Simulation summary

| crystal | symmetry | system | functional | remark | result |
|---|---|---|---|---|---|
| wurtzite zinc oxide | - | V(Zn)–Cu(Zn) pair, 0 charge state, S = 3/2, symmetry close to C1 | HSE | sensitive to the k-mesh | total spin-up minus spin-down population of the Cu atoms 0.98 electrons; total spin-up minus spin-down population of the O atoms 1.98 electrons; total spin-up minus spin-down population of the Zn atoms 0.04 electrons |
| diamond cubic silicon | Fd3̄m, No. 227 | Cuᵢ–Zn(Si) pair, Q = 0, S = 1/2, point group ~Cs | HSE | - | total spin-up minus spin-down population of the Cu atoms 0.06 electrons; total spin-up minus spin-down population of the Si atoms 0.85 electrons; total spin-up minus spin-down population of the Zn atoms 0.10 electrons |
| rutile titanium dioxide | - | Cu(Ti), +2 charge state, S = 5/2, symmetry close to C1 | DD-PBE0 on HSE06 geometries | a lower, rearranged state exists | total spin-up minus spin-down population of the Cu atoms 1.04 electrons; total spin-up minus spin-down population of the O atoms 4.09 electrons; total spin-up minus spin-down population of the Ti atoms -0.13 electrons |